Computed values

Formula & Space group & Case & Method & V/N [Å³/atom] \\
\hline
ordered Ge$_{0.75}$Si$_{0.25}$ & P3m1, #156 & +2% (0001) biaxial strain & DFT-r2SCAN & 22.8 \\